Simulation summary

r²SCAN+rVV10 gives Cs2AgYbCl6 (Fm-3m) a mean atoms-in-molecules (AIM) charge on Cs of 0.88 e, a mean atoms-in-molecules (AIM) charge on Ag of 0.70 e, a mean atoms-in-molecules (AIM) charge on Yb of 1.99 e and a mean atoms-in-molecules (AIM) charge on Cl of -0.74 e.

r²SCAN with spin–orbit coupling predicts that orthorhombic Fe2Pd3Pt (Cmmm, no. 65) has a magnetic anisotropy constant K of 1.47 MJ/m³, a magnetic anisotropy energy (MAE) of 0.39 meV per magnetic atom, an anisotropy field of 3.4 T, a hardness parameter κ of 1.25 and a theoretical (BH)_max of 234 kJ/m³.

r²SCAN+rVV10 predicts that Pmn21 Ag3PS4(010) on Fd-3m Si(111) has a W_sep of 1.29 J/m2 and an interfacial dipole shift of 0.59 eV.

r²SCAN predicts that Co87B13 glass (remark: a learned potential made the glass) has a modulus of elasticity of 141.812 GPa.

r²SCAN with spin–orbit coupling gives tetragonal CeFe9Si4 (I4/mcm, no. 140) a Si orbital moment for magnetization along the c axis of -0.003 μ_B and a Si orbital magnetic moment (spin quantization axis along a) of -0.003 μ_B.

r²SCAN gives tetragonal La5Ag2Sb (I4/mcm, no. 140) an average Bader volume per La atom of 28.4 Å^3, an average Bader volume per Ag atom of 32.2 Å^3 and an average Bader volume per Sb atom of 42.5 Å^3.

r²SCAN+rVV10 gives rhombohedral CaNi (R-3m, no. 166) a width of the photon-energy range with hyperbolic dispersion of 0.00 eV.

r²SCAN gives the 193Ir nuclear gamma resonance (NGR) spectrum of hexagonal Nb2Co3Ir (P63/mmc, no. 194) an Ir quadrupole splitting of -0.79 mm/s, a Vzz at the Ir nucleus of -5.09 ×10²¹ V/m² and an electric field gradient asymmetry η at the iridium nucleus of 0.22.

r²SCAN gives rhombohedral BaAuAl2 (R3m, no. 160) a Vzz at the Au nucleus of 26.5 ×10²¹ V/m² and an electric field gradient asymmetry η at the gold nucleus of 0.00.

r²SCAN+rVV10 predicts that tetragonal MgCd4S5 (I-4, no. 82) has an rms thermal displacement of Mg atoms parallel to c at 298 K of 0.121 angstrom, a root mean square atomic displacement (Mg, ⊥ c, 298 K) of 0.120 angstrom, an rms thermal displacement of Cd atoms parallel to c at 298 K of 0.134 angstrom, a root mean square atomic displacement (Cd, ⊥ c, 298 K) of 0.133 angstrom, an rms thermal displacement of S atoms parallel to c at 298 K of 0.118 angstrom and a root mean square atomic displacement (S, ⊥ c, 298 K) of 0.117 angstrom.

r²SCAN gives an ErAu/β-Ga2O3(010) Schottky junction an interfacial energy of -2.27 J/m2.

r²SCAN predicts that tetragonal ZrNbMn (I4mm, no. 107) has a TC of 868 K, a mean-field critical temperature of 1120 K, a θCW of 1120 K, a magnon bandwidth of 384 meV, a spin-wave stiffness coefficient of 867 meV Å² and a micromagnetic exchange constant of 15 pJ/m.

r²SCAN with HSE06 band edges gives the Dy_Nb defect in scheelite-type DyNbO4 (in the growth limit that most favours this defect) a midgap formation energy of 0.23 eV.

r²SCAN+rVV10 predicts that tetragonal Ni2WSe4 (I-42m, no. 121) has a Ni RMS displacement per axis at 0 K of 0.050 angstrom, a W RMS displacement per axis at 0 K of 0.033 angstrom and a Se RMS displacement per axis at 0 K of 0.046 angstrom.

r²SCAN with HSE06 band edges predicts that Fe on Mg's site in Mg2InPN4 (Pmn21) (in equilibrium with the phases into which the crystal would decompose) has an E_f(q = +3, EF = E_VBM) of -1.08 eV, an E_f(q = +2, EF = E_VBM) of -1.22 eV and an E_f(q = 0, EF = E_VBM) of 0.30 eV.

r²SCAN+U predicts that RbNa2CrF8 (P-1) has an effective mass mn* for electrons 6° away from the a axis of 44 m_0.